First-principles data

r2SCAN+rVV10 predicts that the etch step (*Ge)(*GeH)2GeBr + H2O(g) → (*Ge)(*GeH)GeBr(OH) + *GeH2 (H2O breaking the Ge-Ge chain bond) on Ge(110) surface with each topmost Ge atom bonded to one H atom (lateral cell size: 1.36 nm²) has a Ge-O distance at the transition state (a bond that the reaction forms) of 1.93 Å, a Ge-H distance at the transition state (a bond that the reaction forms) of 1.77 Å, a O-H distance at the transition state (a bond that the reaction breaks) of 1.18 Å, a Ge-Ge distance at the transition state (a bond that the reaction breaks) of 3.56 Å and a lower bound on the transition state's imaginary frequency of 667 cm-1.